Simulation summary

Q: What does r²SCAN+rVV10 give for Hf₃W₂Se₉Te (P3m1, no. 156)?
A: The cell volume per atom is 23.7 Å³ per atom.